Computed values

SrCa2Al9 [R-3m] by DFT (r2SCAN) → ΔH$_f$ -0.27 eV/atom
Y$_4$FeAl [No. 12] by DFT (r2SCAN) → highest spin moment in any atom-centred sphere 2.26 Bohr magnetons
Zr4InC3 [P63/mmc] by DFT (r2SCAN) → CIELAB lightness 75, CIELAB a* (+ red, − green) 0.00, CIELAB yellow-blue coordinate b* 5, chroma (C*$_{ab}$) 5
Rb$_5$CuO$_2$Te [No. 123] by hybrid DFT (HSE06) → calculated VBM–CBM gap 2.19 eV
Ga2Al [C2/m] by DFT (r2SCAN) → shortest Ga–Ga bond length 2.59 Å, shortest Ga–Al distance 2.78 Å
TiTaSn [No. 139] by DFT (r2SCAN) → D$_{calc}$ 9.88 g/cm³
Na$_2$AcIO$_6$ [No. 14] by hybrid DFT (HSE06) → calculated minimum vertical gap between the valence and conduction bands 4.83 eV, calculated fundamental gap including spin–orbit effects 4.43 eV, calculated spin-orbit-corrected direct band-gap energy 4.84 eV
Pr$_3$Ru$_2$Ge$_2$ [No. 57] by DFT (r2SCAN) → average Bader charge of Pr 1.34 e, average Bader charge of Ru -1.08 e, average Bader charge of Ge -0.92 e
Li$_4$PoO$_4$ [No. 63] by hybrid DFT (HSE06) → calculated VBM–CBM gap 3.08 eV
MgTi$_2$Ir$_2$CuGa$_2$ [No. 115] by DFT (r2SCAN) → bulk modulus K 175 GPa
Y$_3$(BO$_3$)S$_3$ [No. 2] by DFT (r2SCAN) → Pugh's ductility index (B/G) 2.02, longitudinal sound velocity 6.28 km/s, shear sound velocity 3.43 km/s, average sound velocity 3.83 km/s, Debye temperature θ$_D$ 449 K, minimum lattice thermal conductivity 1.1 W/(m K)
YCo$_2$NiGa$_4$ [No. 166] by DFT (r2SCAN) → Y 4d contribution to N(E$_F$) in states per eV per Y atom 0.49, Co 3d contribution to N(E$_F$) in states per eV per Co atom 0.60, Ni 3d contribution to N(E$_F$) in states per eV per Ni atom 0.26, Ga 4s contribution to N(E$_F$) in states per eV per Ga atom 0.017, Ga 4p contribution to N(E$_F$) in states per eV per Ga atom 0.18